Calculations on BiNa2Tl (No. 59) with PET-MAD-S 1.6 (machine-learned potential) yield a compression modulus of 20 GPa.
With PET-OMAD-S (machine-learned potential), we obtain for Ta3V5 (No. 123) a compression modulus of 171 GPa.
Calculations on TiCr2NiO6 (No. 146) with r2SCAN meta-GGA yield a compression modulus of 223 GPa.
Calculations on Si3Sb4 (No. 215) with PET-OMat-S (machine-learned potential) yield a compression modulus of 43 GPa.
Calculations on CsPH (No. 12) (cell parameters taken from CsAsH) with PET-MAD-S 1.6 (machine-learned potential) yield a compression modulus of 8 GPa.
Calculations on lithium hexafluorostannate (No. 146) (cell parameters taken from Li2PbF6) with GGA-PBEsol yield a compression modulus of 27 GPa.
Calculations on LuLi3As2 (No. 164) with HSE06 hybrid DFT yield a compression modulus of 60 GPa.
Calculations on PbNb8 (No. 139) with PET-OMAD-S (machine-learned potential) yield a compression modulus of 142 GPa.
Calculations on HfNbCS (P-3m1) with MACE-MPA-0 (machine-learned potential) yield a compression modulus of 186 GPa.
With r2SCAN meta-GGA, we obtain for InCd2SbO6 (No. 146) (cell parameters taken from Mg2InSbO6) a compression modulus of 289 GPa.
With DFT-LDA, we obtain for InAuS2 (No. 84) (remark: doubtful: it relaxed to a cell whose proportions differ from the given one's by over 8%) a compression modulus of 20 GPa.
Calculations on Ni4Co3 (No. 139) with MEAM (force field) yield a compression modulus of 199 GPa.
With GGA-PBEsol, we obtain for In4AlP3Bi2 (No. 119) a compression modulus of 53 GPa.
With GGA-PBEsol, we obtain for Cu3Mo4 (No. 69) a compression modulus of 228 GPa.
Calculations on Al4AgNiCo2 (No. 25) (cell parameters taken from Co2NiCuAl4) with GGA-PBEsol yield a compression modulus of 216 GPa.
Calculations on Bi5Ir2O12 (No. 12) with MACE-MPA-0 (machine-learned potential) yield a compression modulus of 103 GPa.
Calculations on BaCrSe3 (Pm-3m) (on the lattice of BaMoSe3) with PET-OMat-S (machine-learned potential) yield a compression modulus of 44 GPa.
With PET-OMat-S (machine-learned potential), we obtain for SnCo2Mn4Si (No. 115) a compression modulus of 194 GPa.
With GGA-PBEsol, we obtain for W2CoPt9 (P4/mmm) a compression modulus of 287 GPa.
Calculations on Ga6BAs7 (R3m) with PET-MAD-S 1.6 (machine-learned potential) yield a compression modulus of 69 GPa.
With PET-OMAD-S (machine-learned potential), we obtain for In3Ga3PSb5 (Pmm2) a compression modulus of 57 GPa.
Calculations on SnAuSc (No. 189) with GGA-PBEsol yield a compression modulus of 103 GPa.
With SevenNet-l3i5 (machine-learned potential), we obtain for AuMgCa2N (No. 123) (cell parameters taken from Ca2MgZnN) a compression modulus of 58 GPa.
With AM05, we obtain for ZnCd2Se2Te (No. 119) a compression modulus of 50 GPa.
With r2SCAN+D3(BJ), we obtain for C5H8BrIN2OTe (No. 2) a compression modulus of 13 GPa.
Calculations on CdBa2O3 (No. 139) with r2SCAN meta-GGA yield a compression modulus of 65 GPa.
Calculations on Ti3N2O (C2/m) with MACE-MPA-0 (machine-learned potential) yield a compression modulus of 217 GPa.
With MACE-MPA-0 (machine-learned potential), we obtain for Pt4Fe4Ga (I4/mmm) a compression modulus of 204 GPa.
With r2SCAN meta-GGA, we obtain for AuCoBa4 (No. 12) a compression modulus of 12 GPa.
Calculations on SnBePSb (No. 9) with GGA-PBEsol yield a compression modulus of 63 GPa.
Calculations on TiVCr (Imma) (on the lattice of TiTaCr) with r2SCAN meta-GGA yield a compression modulus of 121 GPa.
Calculations on InPd6Gd2 (No. 164) with HSE06 hybrid DFT yield a compression modulus of 109 GPa.